the gas-phase dissociation HfCl(OMe)3 → HfCl(OMe)2 + OCH3 | PBE0-D3(BJ)//ωB97X-D3(BJ) (remark: not checked against measurements) | BDE at 0 K: 4.96 eV
cubic STO, F_{i} | r²SCAN with HSE06 band edges (remark: a lower state may be missing; the host's gap is unsure; the carriers probably lie mostly on the host's atoms) | (+/-) charge transition level above the VBM: 1.94 eV | (+/-) charge transition level below the CBM: 1.39 eV
a-HfO2 with OH coverage of 6.7 nm⁻², surface Hf atom (bonded to 6 O, and to O of the adsorbate; 3.2 Å below the adsorbate-free surface's top heavy atom) beside intact adsorbed EtCOOH, surface coverage 0.84 nm⁻² | r²SCAN+rVV10 (remark: one small patch, and a learned potential made the glass) | minimum Hf–O bond length: 2.01 angstrom | d_max(Hf–O): 2.25 angstrom | d(Hf–O_ads): 2.34 angstrom
reaction of HfF4 with SiH4 to form Hf(SiH3)F3 and HF in the gas phase | ωB97X-D3(BJ) | Hf–F bond distance (reacting bond, first reactant): 1.90 angstrom | MBO(Hf–F) for the reacting bond in the first reactant: 0.98 | Hirshfeld charge of Hf in the first reactant: 1.07 e | length of the reacting H–Si bond in the second reactant: 1.48 angstrom | Mayer bond order (MBO) of the reactive H–Si bond in the second reactant: 0.96
amorphous In-Zn-O with In:Zn = 1:1, H atom (neighbours Zn at 1.74 Å (which has 4 O), Zn at 1.76 Å (4 O); nearest O at 2.30 and 2.36 Å) with the most spin in its sphere at interstitial H (charge 0; as H on metal; nearest metals Zn at 1.7 Å, Zn at 1.8 Å, In at 3.0 Å, In at 3.1 Å and Zn at 3.2 Å) | r2SCAN (remark: a learned potential made the glass; the structure isn't a minimum in HSE06; this form is never the stable one in HSE06) | s-channel spin population in the atom's projector augmented-wave sphere: 0.177 electrons
gas-phase dissociative ionization e⁻ + SiBr(NMe2) → SiBr + NMe2⁺ + 2 e⁻ | PBE0-D3(BJ)//ωB97X-D3(BJ) (remark: not checked against measurements; a ground state's spin is unsure; the ion is taken intact, though it has a lower isomer) | thermodynamic energy threshold E_thr at 0 K: 12.53 eV
CO(ads) on Si-terminated MoSi2(112), tetragonal phase | rev-vdW-DF2 | shortest adsorbate-to-substrate C–Mo bond distance: 2.02 angstrom | intramolecular C–O bond length of the adsorbed species: 1.16 angstrom
amorphous Al2O3 with 7.2 OH per nm², reaction O-[C4H12NSi]* + MoCl5 → O-MoCl4* + [C4H12NSi]Cl at a full inhibitor layer of bis(dimethylamino)dimethylsilane (bound by SiMe2(NMe2)2 + H* → SiC4H12N* + C2H7N; 1.8 per nm²), less one molecule per cell,, 1.11 nm² cell | optB88-vdW//r²SCAN+rVV10 (remark: not checked against measurements; one patch of a glass that a learned potential made; other bonds change too; the slab has a lower form) | ΔE_rxn (separated reactants → adsorbed products): -1.21 eV | reaction energy between isolated reactants and isolated products: -0.59 eV